Mo⁺ production in the gas phase through e⁻ + MoH → Mo⁺ + H + 2e⁻ by PBE0-D3(BJ)//ωB97X-D3(BJ) (remark: not checked against measurements) -> 0 K thermochemical threshold energy 9.45 eV
clean (110) surface of tungsten, reaction HfCp(NMe2)3 → Hf(C5H5)(NMe2)2* + NMe2* (HfCp(NMe2)3 = (cyclopentadienyl)tris(dimethylamido)hafnium) at a full inhibitor layer of ethanol (bound by EtOH → C2H5O* + ½ H2; 6.7 per nm²), 1.48 nm² cell, gas at 10 Pa by transition-state theory on optB88-vdW//r2SCAN+rVV10 (remark: not checked against measurements; from a constrained structure, not a true saddle; the inhibitors move aside, over an unknown barrier; with estimated vibrations) -> log10 of the surface reaction rate constant relative to the adsorbed state, k in s⁻¹, T = 250 °C -43.0
polar orthorhombic HfO2 (space group 29) with cation-site Ca at 3.12% and compensating O vacancies on 1.56% of the O sublattice, clamped to the polar phase's (001) plane at +1% biaxial strain, in its own lowest orientation, one quasi-random Hf31CaO63 cell by r2SCAN+rVV10 -> mean net Bader charge of Ca 1.58 e, mean net Bader charge of Hf 2.73 e, mean net Bader charge of O -1.37 e
gaseous WHCl, name: chlorohydridotungsten by ωB97M-V//ωB97X-D3(BJ) (remark: not checked against measurements) -> vertical ionization energy 8.37 eV, adiabatic IE 8.17 eV, vertical electron affinity EA_v 0.92 eV, adiabatic electron affinity EA_ad 1.36 eV, vertical detachment energy (VDE) of the anion 1.94 eV
diamond(111), with one H on each top C atom, reaction C-H* + Hf(NMe2)4 → C-Hf(NMe2)3* + HNMe2 (ligand exchange on a hydrogen-ended surface), 0.88 nm² cell by HSE06-D3(BJ)//r2SCAN+rVV10 (remark: not checked against measurements; crowded by its periodic images) -> adsorption energy before reaction (negative if bound) -0.80 eV
amorphous InGaZnO4 of low density (5.53 g/cm³), Ga atom (bonded to 4 O; 3.70 Å from the defect) at interstitial H (charge -1; as H on metal; nearest metals Ga at 1.5 Å, Ga at 2.5 Å, Ga at 2.6 Å, Zn at 3.2 Å and Ga at 3.4 Å) by HSE06 on r2SCAN geometries (remark: such values missed their lab check; a learned potential made the glass; usually not the lowest form at this charge; includes a lasting rearrangement of the glass) -> ⁷¹Ga quadrupolar coupling constant C_Q 17.2 MHz
gas-phase reaction Zn(OMe)2 → Zn(OMe) + OMe by PBE0-D3(BJ) (remark: not checked against measurements) -> bond dissociation enthalpy at 298 K 319.2 kJ mol⁻¹, reaction entropy at 298 K and 1 bar 161 J/(mol K)
gas-phase dissociative ionization e⁻ + SiMe → Si⁺ + CH3 + 2 e⁻ by PBE0-D3(BJ)//ωB97X-D3(BJ) (remark: not checked against measurements) -> 0 K thermochemical threshold energy 11.16 eV
gas-phase oxidative addition of H2 to CuI to form CuH2I by transition-state theory with Eckart tunneling on ωB97M-V//ωB97X-D3(BJ) (remark: this method missed its lab check on rates; needs a change of spin, so may be far slower; may be far slower at low pressure; a path in another spin may be far faster) -> log_10 P_rxn per collision (triplet PES, T = 100 °C, high-pressure limit) -47.3, log_10 P_rxn per collision (triplet PES, T = 200 °C, high-pressure limit) -37.7, log_10 P_rxn per collision (triplet PES, T = 300 °C, high-pressure limit) -31.3, log_10 P_rxn per collision (triplet PES, T = 400 °C, high-pressure limit) -26.9
gas-phase ion-pair dissociation e⁻ + XeF2 → XeF⁺ + F⁻ + e⁻ by CCSD(T)//ωB97X-D3(BJ) (remark: not checked against measurements) -> 0 K thermochemical threshold energy 9.44 eV
α-quartz SiO2 (P3221), C on Si's site next to Ge on Si's site, charge 0, atom: Ge with 4 O at 1.74 to 1.77 Å, part of the defect by HSE06 ΔSCF on r2SCAN geometries (remark: such values missed their lab check) -> Ge 2p core-level binding energy shift relative to substitutional Ge on the Si site in charge state 0 0.17 eV
bare Ru(0001), C atom (bonded to 3 H and Al, and to Ru of the surface; one of 2 alike) of intact adsorbed AlMe2(OiPr), coverage 0.99 per nm² by RPBE ΔSCF on r2SCAN+rVV10 geometries (remark: not checked against measurements; at best metastable, as a reacted form is lower) -> C 1s CLS (reference: C bonded to 3 H and Al in gas-phase Al(CH3)2(OiPr), work function φ of the adsorbate-free surface added) -1.15 eV